With DFT-r2SCAN, we obtain for BaCaCr2O8 (space group P-3m1) a bulk elastic modulus of 55 GPa.
With r2SCAN+rVV10, we obtain for Ba6GeP2 (space group C2/m) a bulk elastic modulus of 20 GPa.
Calculations on Ga4TiO8 (space group C2/m) with DFT-r2SCAN yield a bulk elastic modulus of 172 GPa.
With DFT-r2SCAN, we obtain for CrFe2PtN (space group P4/mmm) a bulk elastic modulus of 182 GPa.
With r2SCAN+rVV10, we obtain for C2H5N4Cl (space group P21) a bulk elastic modulus of 15 GPa.
With DFT-r2SCAN, we obtain for Ir2Zn2B (space group P4/mbm) a bulk elastic modulus of 217 GPa.
With DFT-r2SCAN, we obtain for Fe5Al8 (space group I-43m) a bulk elastic modulus of 133 GPa.
Calculations on LaRhCuGa2 (space group P4/nmm) with DFT-r2SCAN yield a bulk elastic modulus of 103 GPa.
With DFT-r2SCAN, we obtain for Ti6BSb2 (space group P-62m) a bulk elastic modulus of 132 GPa.
Calculations on Hf3ZrN2 (space group P-3m1) with DFT-r2SCAN yield a bulk elastic modulus of 179 GPa.
Calculations on LaRu (space group P63/mmc) with DFT-r2SCAN yield a bulk elastic modulus of 89 GPa.
Calculations on BaZn2Ge2 (space group I4/mmm) with DFT-r2SCAN yield a bulk elastic modulus of 59 GPa.
Calculations on BaPdSb (space group I41md) with r2SCAN+rVV10 yield a bulk elastic modulus of 60 GPa.
Calculations on Zr3Zn3C (space group Fd-3m) with DFT-r2SCAN yield a bulk elastic modulus of 134 GPa.
With DFT-r2SCAN, we obtain for VRhGe (space group Pnma) a bulk elastic modulus of 168 GPa.
With r2SCAN+rVV10, we obtain for V2MoTe5Se (space group Cm) a bulk elastic modulus of 33 GPa.